We ran r²SCAN+rVV10//rev-vdW-DF2 on C$_{2}$H$_{5}$* dissociation to C$_{2}$H$_{4}$* + H* over Si-precovered, Si-terminated NiSi$_{2}$(111) (15.6 adatoms/nm²) (periodic surface cell of 1.15 square nanometres) (remark: the same calculation in rev-vdW-DF2 missed its lab check on clean surfaces' barriers; the barrier may be too high, as the path starts above the reactants' lowest state; the surface itself rearranges) and found that its transition-state destabilisation relative to the clean surface, both energies referenced to the gas (positive = less stable) is 0.48 eV.